tantalum diboride (P6/mmm), Cr interstitial migration; RPBE on r2SCAN geometries (remark: not checked against measurements); migration barrier within the (001) plane 2.41 eV; migration energy for three-dimensional diffusion 2.89 eV; highest saddle-point energy along the Cr diffusion path relative to bulk Cr 8.66 eV; E_int − E_min, with E_int for the true interstitial and E_min for the lowest-energy form, on a host site 1.54 eV; Em for the direct interstitial mechanism, solute never residing on a host site 0.88 eV
NbB2 (P6/mmm), La migration by the vacancy mechanism, on Nb's site, paired with a vacancy of Nb; PBEsol on r2SCAN geometries (remark: not checked against measurements; activation energies built on it missed their lab check); migration barrier within the (001) plane 6.02 eV; upper bound on the migration barrier for three-dimensional diffusion 9.40 eV; highest saddle-point energy for solute jumps, relative to the most stable solute–vacancy pair 3.81 eV
diffusion of the interstitial O in bulk CoSi2; PBEsol (remark: the same calculation in r2SCAN missed its lab check); diffusion barrier 0.89 eV
zirconium (P6_3/mmc), Zn interstitial migration; RPBE on r2SCAN geometries (remark: not checked against measurements; a lower path may be missing; activation energies built on it missed their lab check); migration energy for three-dimensional diffusion 0.28 eV
tantalum nitride (P-62m), Ru diffusing by the vacancy mechanism, substitutional on the Ta site, paired with V_Ta; RPBE on r2SCAN geometries (remark: not checked against measurements; activation energies built on it missed their lab check); diffusion barrier along [001] 3.20 eV; upper bound on the migration barrier for three-dimensional diffusion 4.42 eV; highest saddle-point energy for solute jumps, relative to the most stable solute–vacancy pair 1.59 eV
platinum dialuminide (Fm-3m), Mo diffusing by the vacancy mechanism, substitutional on the Al site, paired with V_Al; RPBE on r2SCAN geometries (remark: not checked against measurements; activation energies built on it missed their lab check); migration energy for three-dimensional diffusion 1.51 eV; highest saddle-point energy for solute jumps, relative to the most stable solute–vacancy pair 1.51 eV
Ti3SiC2 (P63/mmc), K migration by the vacancy mechanism, on Si's site, paired with a vacancy of Si; optB86b-vdW on r2SCAN geometries (remark: not checked against measurements; activation energies built on it missed their lab check); migration barrier within the (001) plane 0.91 eV; highest saddle-point energy for solute jumps, relative to the most stable solute–vacancy pair 0.55 eV
dititanium nitride (P4_2/mnm), Sc diffusing by the vacancy mechanism, substitutional on the Ti site, paired with V_Ti; optB86b-vdW on r2SCAN geometries (remark: not checked against measurements; activation energies built on it missed their lab check); migration energy for three-dimensional diffusion 2.27 eV; highest saddle-point energy for solute jumps, relative to the most stable solute–vacancy pair 1.57 eV
diffusion of the Ti self-interstitial along the Σ5 (310)[001] symmetric tilt grain boundary in rock-salt TiN; r²SCAN (remark: not checked against measurements); diffusion barrier along [001] 2.72 eV; diffusion barrier along [1-30] 2.28 eV; minimum migration barrier over directions, relative to the bulk value 2.12 eV; migration barrier in the easiest direction minus the bulk's, plus the segregation energy -5.61 eV
diffusion of the pair of substitutional Ta and a vacancy on Al sites along the coincidence interface of Al3Sc(111) with O-terminated α-quartz SiO2(0001), commensurate 3:4 interface supercell, rotated 30°, SiO2 strained 1.7%/1.7%; RPBE (remark: the same calculation in r2SCAN missed its lab check; an idealized interface; a lower structure may exist); diffusion barrier along [10-1] 3.25 eV; diffusion barrier along [-12-1] 3.25 eV; minimum migration barrier over directions, relative to the bulk value 1.73 eV; migration barrier in the easiest direction minus the bulk's, plus the segregation energy -0.55 eV
MoC (P-6m2), Mg migration by the vacancy mechanism, on Mo's site, paired with a vacancy of Mo; optB86b-vdW on r2SCAN geometries (remark: not checked against measurements; activation energies built on it missed their lab check); migration barrier within the (001) plane 2.91 eV; upper bound on the migration barrier for three-dimensional diffusion 3.34 eV; highest saddle-point energy for solute jumps, relative to the most stable solute–vacancy pair 1.12 eV
Nb2N (P-31m), Pt migration by the interstitial mechanism; r²SCAN (remark: not checked against measurements; a lower, disordered structure isn't counted); migration barrier within the (001) plane 0.93 eV; migration energy for three-dimensional diffusion 1.86 eV; highest saddle-point energy along the Pt diffusion path relative to bulk Pt 6.43 eV